DFT results

When a (101) slab of orthorhombic NiAg₆Au₁₇ in Immm is calculated with the study of adsorption in BEEF-vdW (on RPBE's structures), the standard deviation σ_BEEF of the binding energy of adsorbed COOH is 0.21 eV, the σ_BEEF-vdW(ΔE_ads(COOH) − ΔE_ads(HCOO)) is 0.11 eV and the standard deviation σ_BEEF of the binding energy of adsorbed HCOO is 0.23 eV.